Calculated properties

| Compound | System | Method | d_min(Ru–Ru) [angstrom] | Maximum bond distance r_max(Ru–Ru) [angstrom] | Bond length between surface Ru and adsorbate Cl [angstrom] |
|---|---|---|---|---|---|
| uncovered (0001) face of ruthenium | surface Ru atom (bonded to 9 Ru, and to Cl of the adsorbate; level with the adsorbate-free surface's top heavy atom; one of 4 alike) beside intact adsorbed NbCl5, coverage 0.99 per nm² | r2SCAN+rVV10 | 2.57 | 2.76 | 2.54 |